When AlGa2PAs2 in I-4m2, no. 119 (uniaxial strain ε = +2% along [100]) is calculated with r2SCAN, the E_strain is 3.445 meV atom⁻¹ and the applied uniaxial stress (σ > 0 for tension) is 2.472 GPa. We ran EAM (force field) on MgAg2Cu in I4/mmm, no. 139 (-2.4% (110) biaxial strain) and found that its E_strain is 9.965 meV atom⁻¹ and its mean in-plane stress σ_∥ (positive = tensile) is -3.945 GPa. When ordered Cs0.5KRb0.5AuP in Pm, no. 6 (-2% (001) biaxial strain) is calculated with r2SCAN, the E_strain is 1.683 meV atom⁻¹ and the mean in-plane stress σ_∥ (positive = tensile) is -0.451 GPa. We ran PBEsol on zinc-blende ZnS in F-43m, no. 216 (+1% (110) biaxial strain) and found that its E_strain is 1.229 meV atom⁻¹ and its mean in-plane stress σ_∥ (positive = tensile) is 1.444 GPa. We ran Hartree-Fock on ThTeF2 in Pmmn (-2.4% uniaxial strain along [001], other dimensions held) and found that its E_strain is 5.503 meV atom⁻¹ and its applied uniaxial stress (σ > 0 for tension) is -3.628 GPa. We ran rev-vdW-DF2 on alpha-cristobalite GeO2 (-1.5% (100) biaxial strain) and found that its E_strain is 1.315 meV atom⁻¹ and its mean in-plane stress σ_∥ (positive = tensile) is -1.003 GPa. We ran GFN1-xTB (tight binding) on monoclinic Ga2O3 (uniaxial strain ε = -2% along [010]) and found that its E_strain is 2.429 meV atom⁻¹ and its applied uniaxial stress (σ > 0 for tension) is -3.445 GPa. When NaTaOCl4 in C2, no. 5 (-2.4% (100) biaxial strain) is calculated with rVV10, the E_strain is 12.78 meV atom⁻¹ and the mean in-plane stress σ_∥ (positive = tensile) is -4.141 GPa. When Sc3As2S in Immm, no. 71 (-2% (100) biaxial strain) is calculated with HSE06, the E_strain is 10.18 meV atom⁻¹ and the mean in-plane stress σ_∥ (positive = tensile) is -4.357 GPa. When ordered Ge0.25Si0.75 in P-4m2, no. 115 (+2.4% uniaxial deformation along [100], cell otherwise fixed) is calculated with r²SCAN-L, the E_strain is 6.524 meV atom⁻¹ and the applied uniaxial stress (σ > 0 for tension) is 4.171 GPa. When In2S3 in R-3c, no. 167 (-2% (11-20) biaxial strain) is calculated with PBEsol, the E_strain is 6.247 meV atom⁻¹ and the mean in-plane stress σ_∥ (positive = tensile) is -2.324 GPa. We ran PET-OMAD-S (machine-learned potential) on MgTe in F-43m, no. 216 (-3% (111) biaxial strain, out-of-plane dimension fixed) and found that its E_strain is 15.32 meV atom⁻¹ and its mean in-plane stress σ_∥ (positive = tensile) is -2.627 GPa.